Crystal  Symmetry  System  Method  Remark  Result
cluster of 5 Au atoms on adsorbate-free Si(100) in the p(2×2) buckled-dimer reconstruction  -  not reacted with the substrate  r2SCAN+rVV10  this method missed its lab check  energy of the heaped or upright form less the flat-lying form 0.73 eV
amorphous In-Ga-Zn oxide (In:Ga:Zn = 4:2:3)  -  Zn atom (bonded to 4 O at 1.86 to 2.02 Å), defect-free, quenched sample 2  DFT-r2SCAN  such values missed their lab check; a learned potential made the glass  ⁶⁷Zn quadrupolar coupling constant C_Q -27.3 MHz; η (EFG) 0.74
MoSe<sub>2</sub>/MoSe<sub>2</sub>/WSe<sub>2</sub> trilayer (bottom to top) with AbA BaB AcA stacking  -  bottom-up stacking notation, uppercase anions, strained into a commensurate 1×1 cell  HSE06 on r2SCAN+rVV10 geometries  not checked against measurements  calculated energy gap 1.60 eV
HfO<sub>2</sub> (polar orthorhombic, No. 29) doped with Sc and P on 9.38% and 9.38% of the cation sites respectively  -  no applied stress, random alloy modelled by one Hf<sub>26</sub>Sc<sub>3</sub>P<sub>3</sub>O<sub>64</sub> SQS, single-domain, axis convention: 1 the longest axis, 3 parallel to P on the fluorite-referenced branch  DFT-HSE06  not checked against measurements  piezo coefficient d31 -7.0 pm/V; piezo coefficient d32 -2.2 pm/V; piezo coefficient d15 -4.3 pm/V; piezo coefficient d24 8.0 pm/V
amorphous In-Zn oxide (In:Zn = 1:3)  -  Zn atom (bonded to 5 O; 2.70 Å from the defect) at interstitial H (charge -1; as a hydroxyl; nearest metals Zn at 2.4 Å, Zn at 2.5 Å, Zn at 2.6 Å, Zn at 2.6 Å and Zn at 2.7 Å)  DFT-r2SCAN  not checked against measurements; a learned potential made the glass; it may ionize in a larger cell; metals trap two of the electrons, and in HSE06 such forms are almost never as stable as charge +1; without the cell's charged background, about 0.2 eV higher per unit of positive charge; with the core hole its sign may differ  initial-state Zn 1s binding energy relative to the average for zinc in the defect-free film 0.25 eV; initial-state Zn 1s core-level shift (CLS) from the same atom's binding energy in the pristine structure 0.05 eV
bis(bis(trimethylsilyl)amido)germanium adsorbed on α-cristobalite SiO2(101) with 4.9 single silanols per nm²  -  coverage 0.61 per nm², intact  ωB97M-V//r2SCAN+rVV10  the same calculation in r2SCAN+rVV10 missed its lab check  electronic adsorption energy ΔE<sub>ads</sub>, exothermic negative -1.00 eV
Au<sub>4</sub>Lu  I4/m  structure optimized with r2SCAN  DFT-r2SCAN  -  specific Sharvin conductance, (001) plane 0.444 ×10¹⁵ S/m²; specific Sharvin conductance, (100) plane 0.443 ×10¹⁵ S/m²; specific Sharvin conductance, (110) plane 0.450 ×10¹⁵ S/m²; specific Sharvin conductance, (101) plane 0.470 ×10¹⁵ S/m²; specific Sharvin conductance, (111) plane 0.475 ×10¹⁵ S/m²
wurtzite GaN with Sc on 33.3% of the cation sites  -  (0001) film at -2% biaxial strain, one quasi-random Ga32Sc16N48 cell, single domain  r2SCAN+rVV10  -  e33 (clamped-ion) -1.00 C/m²; internal-strain part of the piezoelectric stress constant e33 2.09 C/m²; clamped-ion elastic modulus C33 385 GPa